| formula | symmetry | method | volume [Å³ per atom] |
|---|---|---|---|
| tetragonal ReV2 | P42/mnm | DFT-r2SCAN | 14.1 |
| rhombohedral YRbO2 | R-3m | DFT-r2SCAN | 17.1 |
| trigonal Ag3Ti2C | P-3m1 | DFT-r2SCAN | 15.3 |
| trigonal Zr3Li2N4 | P3m1 | DFT-r2SCAN | 11.0 |
| Li2Ag8Pb5Mg5S20 | C2 | r2SCAN+rVV10 | 23.9 |
| LaTa8C8 | Cmmm | DFT-r2SCAN | 14.1 |
| monoclinic In3O6H4F | P21 | HSE06+D3 | 10.8 |
| rhombohedral Sn3Ge3N8 | R-3m | DFT-r2SCAN | 11.6 |
| triclinic Ba19Se21 | P-1 | r2SCAN+rVV10 | 36.1 |
| rhombohedral Cr10Al4O21 | R3 | DFT-HSE06 | 9.3 |
| Li2MgNi2CuAs3 | Amm2 | DFT-r2SCAN | 14.4 |
| trigonal Ga4Tl2O9 | P3c1 | DFT-r2SCAN | 10.9 |